DFT results

Li7VN4 in P42/nmc | HSE06 | calculated min. direct gap: 3.47 eV | calculated band gap in the presence of spin-orbit coupling: 3.47 eV
AgCdFeF6 in P42nm | HSE06 | calculated min. direct gap: 3.30 eV
Pd9AuBi2 in P4/mmm | r2SCAN | reflectivity for light of wavelength 450 nm: 63 % | reflectivity for light of wavelength 550 nm: 67 % | reflectivity for light of wavelength 633 nm: 65 % | reflectivity for light of wavelength 650 nm: 65 %
C10H14Cu2I2N4Se2 in P21/c | r²SCAN+rVV10 shifted to the HSE06 gap | static index of refraction (electronic only): 1.98 | clamped-ion dielectric permittivity ε(∞): 3.93 | index of refraction n for 589 nm light: 2.06 | long-wavelength Δn: 0.166 | birefringence Δn at 589 nm: 0.186 | Abbe value: 17
Li4CrPaO6 in C2 | r²SCAN+U | hole mass 15° off the c-axis: 9.6 m₀ | hole effective mass along b: 14 m₀ | effective mass of holes at 15° to the bc-plane normal: 39 m₀
KBa2AcF8 in I-4m2 | r2SCAN | ΔHf: -4.1 eV atom⁻¹
C16H18NPS2 in P-1 | r²SCAN+rVV10 | distance between the nearest phosphorus and sulfur atoms: 1.96 angstrom
SrIn2Se4 in Cccm | r²SCAN+rVV10 | ΔHf: -1.2 eV atom⁻¹